First-principles data

When Cu2HgSiS2Se2 [Fmm2] is calculated with PET-OMAD-S (machine-learned potential), the min. optical phonon freq. at Γ (imag. as negative) is 35.16 cm^-1, the lattice thermal conductivity (κ_xx + κ_yy + κ_zz)/3 at room temperature is 1.341 W/m·K and the κ_l,avg (300 K, no isotope scattering) is 1.349 W/m·K.

When ordered ScSe0.5Te0.5 [R-3m, no. 166] is calculated with PBEsol, the min. optical phonon freq. at Γ (imag. as negative) is 123.1 cm^-1, the phonon-limited basal-plane resistivity at room temperature is 42.48 uOhm cm, the phonon-limited resistivity along the c axis at room temperature is 136.2 uOhm cm, the λ_ep is 0.416 and the electron mean free path λ (300 K) is 4.233 nm.

When NaCaLaBr6 [P3, no. 143] (-0.75% biaxial strain in the (11-20) plane) is calculated with r²SCAN, the min. optical phonon freq. at Γ (imag. as negative) is 49.21 cm^-1, the average high-frequency dielectric constant is 3.831 and the static refractive index n(0) averaged over directions is 1.957.

We ran r2SCAN+D3(BJ) on SbAsTeSe2 [Cm, no. 8] and found that its min. optical phonon freq. at Γ (imag. as negative) is 12.13 cm^-1.